Computed values

| crystal | symmetry | case | theory | remark | result |
|---|---|---|---|---|---|
| La$_{2}$Rh$_{2}$Pd$_{2}$BiSbAs$_{2}$ | P2$_{1}$/m | periodic 2/2 multilayer | DFT (PBEsol) | - | formation energy per atom -0.93 eV/atom |
| niobium diselenide (NbSe$_{2}$) | R-3m | - | GFN1-xTB (tight binding) | - | electronic density of states near the Fermi level (within about 0.4 eV) 1.123 states/eV per atom |
| Ti$_{2}$Au | I4/mmm | - | RPA@r2SCAN | - | formation energy per atom -0.36 eV/atom |
| Sr$_{2}$SbBr | R-3m | - | PBEsol+D3 | - | formation energy per atom -1.69 eV/atom |
| CuNi | P-6m2 | periodic 1/1 multilayer | CHGNet 0.3.0 (machine-learned potential) | - | volume per atom 11.2 Å3/atom |
| Eu2Li2Te2HF | P21/m | 2 + 2 superlattice | r2SCAN meta-GGA | - | Debye temperature from elastic constants 253.5 K |
| Ru$_{2}$Pt$_{3}$ | R-3m | - | SevenNet-0 (machine-learned potential) | - | compression modulus 249 GPa |
| NbVFe | Pmmn | periodic 2/2 multilayer | v2-sregTM | - | electronic density of states near the Fermi level (within about 0.4 eV) 0.797 states/eV per atom |
| Ti$_{6}$MoFe | Pm-3 | - | HSE06 hybrid DFT | - | volume per atom 15.3 Å3/atom |
| ZrSeHBr | R3m | - | r2SCAN+D3(BJ) | - | formation energy per atom -1.41 eV/atom |
| ordered Mg$_{0.5}$Cd$_{0.5}$Te$_{0.5}$Se$_{0.5}$ | P4/mmm | periodic 1/1 multilayer | DFT (PBEsol) | - | volume per atom 24.1 Å3/atom |
| MnPtSe2S2 | Cm | 1 + 1 superlattice | rev-vdW-DF2 | - | volume per atom 19.0 Å3/atom |
| VPd2 | Immm | - | HSEsol+SOC | - | computed band gap 0.00 eV |
| ordered Ba$_{0.5}$Sr$_{0.5}$ZrAs$_{2}$ | P-3m1 | periodic 2/2 multilayer | HSE06 hybrid DFT | doubtful: it includes the strain energy of another functional's geometry | formation energy per atom -1.31 eV/atom |
| CuBSeS | P-4 | periodic 2/2 multilayer | HSE06 hybrid DFT | - | D$_{calc}$ 4.963 g/cc; mean nearest-neighbour distance 2.079 Å; cell parameter a 5.180 Å; c-axis lattice parameter 9.245 Å; average distance d$_{avg}$ from Se to the 2 nearest atoms 2.070 Å; average distance d$_{avg}$ from S to the 2 nearest atoms 1.945 Å |
| MnFeCo$_{2}$Si$_{2}$ | Pmc2$_{1}$ | periodic 1/1 multilayer | optPBE-vdW | - | computed band gap 0.00 eV |
| MgYCuAs$_{2}$ | P3m1 | - | r2SCAN meta-GGA | doubtful | C$_{33}$ 95.94 GPa; ν$_{VRH}$ 0.241; v$_{L}$ (polycrystal) 4.971 km s⁻¹ |
| MnCo$_{2}$ | Fmmm | - | DFT-LDA | - | electronic density of states near the Fermi level (within about 0.4 eV) 1.726 states/eV per atom; spin polarization around the Fermi energy -16.21 %; maximum local spin moment 1.682 μ_B |
| purple plague (AuAl$_{2}$) | Fm-3m | - | WC | - | electronic density of states near the Fermi level (within about 0.4 eV) 0.300 states/eV per atom; Voigt–Reuss–Hill shear modulus 38.49 GPa; E$_{VRH}$ 103.2 GPa; C$_{11}$ 145.2 GPa; C$_{12}$ 89.14 GPa; C$_{44}$ 47.61 GPa |
| cubic strontium germanate | - | - | r2SCAN meta-GGA | - | 589 nm reflectivity 13.26 %; real part of the complex refractive index at 589 nm 2.128; extinction coefficient κ (λ = 589 nm) 0.172; real part of the complex refractive index at 193 nm 2.260; extinction coefficient κ (λ = 193 nm) 0.199 |
| aluminum monoselenide (AlSe) | Fm-3m | - | MS-B86bl | - | volume per atom 20.1 Å3/atom |
| NbSnAs | P4/nmm | - | HSE06 hybrid DFT | - | computed band gap 0.00 eV |
| TiRh$_{2}$ | C2/m | - | r2SCAN meta-GGA | - | average distance d$_{avg}$ from Rh to the 12 nearest atoms 2.724 Å |
| ordered Hf$_{0.5}$Zr$_{0.5}$NiAuSi$_{2}$ | P-4m2 | periodic 2/2 multilayer | PET-OMat-S (machine-learned potential) | - | volume per atom 15.4 Å3/atom |